Computed values

Task: estimate the DFT-r2SCAN result for BaCa3Se4 [P63/mmc].
Answer: mean electron effective mass 0.54 electron masses

Q: What does revTPSS give for CdHfN<sub>2</sub> [R-3m]?
A: The mean electron effective mass is 0.20 electron masses.

Task: estimate the HISS result for YGaO3 [R-3c].
Answer: mean electron effective mass 0.53 electron masses

Task: estimate the DFT (LDA) result for BaCa2Br6 [P-31m].
Answer: mean electron effective mass 0.34 electron masses

Task: estimate the DFT-HSE06 result for H<sub>2</sub>HfSe [R3m].
Answer: mean electron effective mass 0.30 electron masses

Task: estimate the SOGGA result for Al<sub>3</sub>Br<sub>2</sub>Hg<sub>3</sub>IS<sub>3</sub> [P31m].
Answer: mean electron effective mass 0.25 electron masses

Q: What does DFT-r2SCAN give for CdSe<sub>4</sub>TeZn<sub>4</sub> [R3m] (remark: doubtful: the gap is so narrow that the bands may be inverted)?
A: The mean electron effective mass is 0.09 electron masses.

Task: estimate the DFT-r2SCAN result for Ca<sub>2</sub>CrMoO<sub>8</sub> [I-4m2].
Answer: mean electron effective mass 2.08 electron masses